Computed values

RuNiAl3 in I4mm / WC / computed band gap: 0.0 eV